First-principles data

compound, symmetry, system, theory, remark, net spin moment [μB per atom]
Fe2Co4CGe2(101) slab, No. 139, t_film = 12.4 Å, r²SCAN, -, 0.94
Be2Pr2GeO7(100) slab, No. 113, t_film = 3.8 Å, HSE, not the ground state, 0.33
Hf2VS2Se4, No. 8, "2D form, 2-layer slab", r²SCAN+D3(BJ), -, 0.13
V2TiO5(001) slab, No. 63, t_film = 14.6 Å, HSE12, -, 0.50